Simulation summary

At the r2SCAN level, LaYPd5Si2 in P4/mmm shows a R at λ = 450 nm of 52 %, a R at λ = 550 nm of 63 %, a R at λ = 633 nm of 61 % and a R at λ = 650 nm of 60 %.
According to r2SCAN, Y2Pd5Zn5 in Pmmm has a R at λ = 450 nm of 44 %, a R at λ = 550 nm of 57 %, a R at λ = 633 nm of 65 % and a R at λ = 650 nm of 66 %.